Task: estimate the LAK on r2SCAN geometries result for a Ga atom (with a share of the trapped electrons; neighbours O at 1.81, 1.93 and 1.99 Å; nearest metal Ga at 2.66 Å; 1.48 Å from the defect) at an O vacancy (charge 0; the missing O was bonded to 2 Ga and 1 Zn; nearest metals Ga at 1.5 Å, Ga at 1.5 Å, Zn at 2.0 Å, Ga at 2.9 Å and Zn at 3.5 Å) in In-Ga-Zn oxide (amorphous, 1:3:2 metal atomic ratio) (remark: such values missed their lab check; a learned potential made the glass).
Answer: ⁷¹Ga quadrupolar coupling constant C_Q -24.7 MHz and electric field gradient asymmetry parameter 0.67

Task: estimate the LAK on r2SCAN geometries result for a Ga atom (bonded to 5 O; 3.43 Å from the defect) at an O vacancy holding two H (charge +2; as one H on metal and a hydroxyl; the missing O was bonded to 1 In, 2 Ga and 1 Zn; nearest metals Ga at 1.8 Å, Ga at 2.3 Å, In at 2.4 Å, Zn at 2.8 Å and Ga at 3.4 Å) in In-Ga-Zn oxide (amorphous, 2:3:1 metal atomic ratio) (remark: such values missed their lab check; a learned potential made the glass; the sign means little, as η is near 1).
Answer: ⁷¹Ga quadrupolar coupling constant C_Q 13.9 MHz

Task: estimate the LAK on r2SCAN geometries result for a Ga atom (bonded to 5 O; 2.98 Å from the defect) at interstitial H (charge -1; as H on metal; nearest metals Ga at 1.6 Å, Zn at 1.8 Å, Ga at 2.8 Å, Ga at 2.9 Å and Ga at 3.0 Å) in In-Ga-Zn oxide (amorphous, 1:4:1 metal atomic ratio) (remark: such values missed their lab check; a learned potential made the glass; usually not the lowest form at this charge).
Answer: ⁷¹Ga quadrupolar coupling constant C_Q -8.7 MHz

Q: What does LAK on r2SCAN geometries give for a Ga atom (bonded to 4 O; to 5 O without the defect; 3.02 Å from the defect) at an O vacancy (charge +2; the missing O was bonded to 1 In and 2 Ga; nearest metals Ga at 1.7 Å, Ga at 2.3 Å, In at 2.5 Å, Ga at 3.0 Å and Ga at 3.2 Å) in non-crystalline In-Ga oxide of metal composition In:Ga = 1:5 (remark: such values missed their lab check; a learned potential made the glass; the sign means little, as η is near 1)?
A: The ⁷¹Ga quadrupolar coupling constant C_Q is 14.5 MHz.

Q: What does DFT (r2SCAN) give for a Ga atom (bonded to 4 O; 3.11 Å from the defect) at an O vacancy (charge +2; the missing O was bonded to 1 In, 1 Ga and 1 Zn; nearest metals Ga at 2.1 Å, Zn at 2.1 Å, In at 2.2 Å, Ga at 3.1 Å and Ga at 3.3 Å) in In-Ga-Zn oxide (amorphous, 3:2:1 metal atomic ratio) (remark: such values missed their lab check; a learned potential made the glass)?
A: The ⁷¹Ga quadrupolar coupling constant C_Q is 16.9 MHz and the electric field gradient asymmetry parameter is 0.64.

Q: What does DFT (r2SCAN) give for a Ga atom (bonded to 4 O; 3.61 Å from the defect) at an O vacancy with one H 3.5 Å away (charge -1; as H on metal; the missing O was bonded to 3 In and 1 Ga; the metals nearest to the vacant site are In at 1.6 Å, In at 1.8 Å, In at 2.2 Å, Zn at 3.5 Å and Ga at 3.6 Å) in amorphous form of InGaZnO4 (remark: such values missed their lab check; a learned potential made the glass; metals trap two of the electrons, and in HSE06 such forms are almost never as stable as charge +1)?
A: The ⁷¹Ga quadrupolar coupling constant C_Q is -12.2 MHz and the electric field gradient asymmetry parameter is 0.48.

Q: What does HSE06 on r2SCAN geometries give for a Ga atom (bonded to 4 O and 1 H; to 4 O without the defect; 1.76 Å from the defect) at an O vacancy with one H 4.0 Å away (charge +1; as H on metal; the missing O was bonded to 3 Ga; the metals nearest to the vacant site are Ga at 1.7 Å, Ga at 2.1 Å, Ga at 2.4 Å, Ga at 3.0 Å and Ga at 3.4 Å) in amorphous Ga-Zn oxide (Ga:Zn = 5:1) (remark: such values missed their lab check; a learned potential made the glass; includes a lasting rearrangement of the glass)?
A: The ⁷¹Ga quadrupolar coupling constant C_Q is 22.4 MHz.

Q: What does LAK on r2SCAN geometries give for a Ga atom (bonded to 3 O and 1 H; to 4 O without the defect; 1.71 Å from the defect) at an O vacancy holding two H (charge +2; as one H on metal and a hydroxyl; the missing O was bonded to 2 Ga and 1 Zn; nearest metals Ga at 1.7 Å, Ga at 1.9 Å, Zn at 2.3 Å, Zn at 2.7 Å and Ga at 3.4 Å) in non-crystalline Ga-Zn oxide of metal composition Ga:Zn = 1:1 (remark: such values missed their lab check; a learned potential made the glass)?
A: The ⁷¹Ga quadrupolar coupling constant C_Q is 32.7 MHz.

Task: estimate the HSE06 on r2SCAN geometries result for a Ga atom (bonded to 4 O; to 5 O without the defect; 2.52 Å from the defect) at an O vacancy (charge 0; the missing O was bonded to 1 In and 2 Ga; nearest metals In at 1.5 Å, Ga at 1.8 Å, Ga at 2.5 Å, Ga at 3.0 Å and Ga at 3.6 Å) in non-crystalline In-Ga oxide of metal composition In:Ga = 1:1 (remark: such values missed their lab check; a learned potential made the glass).
Answer: ⁷¹Ga quadrupolar coupling constant C_Q -32.2 MHz

Q: What does DFT (r2SCAN) give for a Ga atom (bonded to 4 O; 3.87 Å from the defect) at interstitial H (charge -1; as H on metal; nearest metals Ga at 1.6 Å, Zn at 2.1 Å, In at 2.8 Å, Zn at 3.0 Å and Zn at 3.2 Å) in In-Ga-Zn oxide (amorphous, 1:2:1 metal atomic ratio) (remark: such values missed their lab check; a learned potential made the glass; usually not the lowest form at this charge)?
A: The ⁷¹Ga quadrupolar coupling constant C_Q is 20.2 MHz and the electric field gradient asymmetry parameter is 0.61.

Task: estimate the HSE06 on r2SCAN geometries result for a Ga atom (bonded to 4 O; 3.48 Å from the defect) at an O vacancy (charge +2; the missing O was bonded to 2 Ga and 2 Zn; nearest metals Ga at 2.1 Å, Zn at 2.2 Å, Ga at 2.4 Å, Ga at 3.5 Å and Zn at 3.5 Å) in amorphous Ga-Zn oxide (Ga:Zn = 2:1) (remark: such values missed their lab check; a learned potential made the glass; includes a lasting rearrangement of the glass).
Answer: ⁷¹Ga quadrupolar coupling constant C_Q 13.8 MHz

Q: What does HSE06 on r2SCAN geometries give for a Ga atom (bonded to 4 O at 1.83 to 1.87 Å) in amorphous Ga2O3 (defect-free, quenched sample 5) (remark: such values missed their lab check; a learned potential made the glass)?
A: The ⁷¹Ga quadrupolar coupling constant C_Q is -19.1 MHz.

Task: estimate the DFT (r2SCAN) result for a Ga atom (bonded to 5 O at 1.88 to 2.16 Å) in In-Ga-Zn oxide (amorphous, 3:1:1 metal atomic ratio) (defect-free, quenched sample 5) (remark: such values missed their lab check; a learned potential made the glass).
Answer: ⁷¹Ga quadrupolar coupling constant C_Q 11.1 MHz and electric field gradient asymmetry parameter 0.53

Q: What does HSE06 on r2SCAN geometries give for a Ga atom (bonded to 5 O; 3.49 Å from the defect) at an O vacancy (charge +2; the missing O was bonded to 1 In and 2 Ga; nearest metals Ga at 2.1 Å, Ga at 2.4 Å, Ga at 2.8 Å, In at 3.2 Å and Ga at 3.4 Å) in non-crystalline In-Ga oxide of metal composition In:Ga = 1:2 (remark: such values missed their lab check; a learned potential made the glass; includes a lasting rearrangement of the glass)?
A: The ⁷¹Ga quadrupolar coupling constant C_Q is 20.3 MHz.

Q: What does HSE06 on r2SCAN geometries give for a Ga atom (bonded to 4 O; 3.21 Å from the defect) at an O vacancy (charge +2; the missing O was bonded to 1 Ga and 2 Zn; nearest metals Zn at 2.0 Å, Ga at 2.0 Å, Zn at 2.2 Å, Ga at 3.2 Å and Zn at 3.2 Å) in non-crystalline Ga-Zn oxide of metal composition Ga:Zn = 1:2 (remark: such values missed their lab check; a learned potential made the glass; includes a lasting rearrangement of the glass)?
A: The ⁷¹Ga quadrupolar coupling constant C_Q is 16.9 MHz.

Task: estimate the HSE06 on r2SCAN geometries result for a Ga atom (bonded to 5 O; 3.38 Å from the defect) at an O vacancy holding two H (charge +2; as one H on metal and a hydroxyl; the missing O was bonded to 2 In and 1 Zn; nearest metals In at 1.8 Å, Zn at 2.5 Å, Zn at 2.7 Å, In at 2.8 Å and Zn at 3.2 Å) in amorphous In-Ga-Zn oxide (In:Ga:Zn = 2:1:2) (remark: such values missed their lab check; a learned potential made the glass; the structure isn't a minimum in HSE06; includes a lasting rearrangement of the glass).
Answer: ⁷¹Ga quadrupolar coupling constant C_Q 18.7 MHz

Q: What does HSE06 on r2SCAN geometries give for a Ga atom (bonded to 4 O; 3.82 Å from the defect) at an O vacancy (charge +2; the missing O was bonded to 3 In; nearest metals In at 1.8 Å, In at 2.1 Å, In at 2.5 Å, In at 3.3 Å and Ga at 3.3 Å) in non-crystalline In-Ga oxide of metal composition In:Ga = 2:1 (remark: such values missed their lab check; a learned potential made the glass; includes a lasting rearrangement of the glass)?
A: The ⁷¹Ga quadrupolar coupling constant C_Q is 27.7 MHz.

Task: estimate the LAK on r2SCAN geometries result for a Ga atom (bonded to 4 O; 3.94 Å from the defect) at interstitial H (charge -1; as a hydroxyl; nearest metals Zn at 2.5 Å, In at 2.6 Å, Zn at 2.9 Å, In at 2.9 Å and Zn at 3.4 Å) in In-Ga-Zn oxide (amorphous, 1:1:4 metal atomic ratio) (remark: such values missed their lab check; a learned potential made the glass; metals trap two of the electrons, and in HSE06 such forms are almost never as stable as charge +1; includes a lasting rearrangement of the glass).
Answer: ⁷¹Ga quadrupolar coupling constant C_Q -12.8 MHz

Task: estimate the LAK on r2SCAN geometries result for a Ga atom (neighbours O at 1.82, 1.83 and 1.90 Å; H at 1.70 Å; nearest metal Zn at 3.08 Å; 1.7 Å from the defect) at an O vacancy holding one H (charge +1; as H on metal; the missing O was bonded to 1 Ga and 2 Zn; nearest metals Zn at 1.8 Å, Ga at 1.8 Å, Ga at 2.8 Å, Zn at 2.9 Å and Zn at 3.4 Å) in In-Ga-Zn oxide (amorphous, 1:3:6 metal atomic ratio) (remark: such values missed their lab check; a learned potential made the glass).
Answer: ⁷¹Ga quadrupolar coupling constant C_Q -18.2 MHz and electric field gradient asymmetry parameter 0.82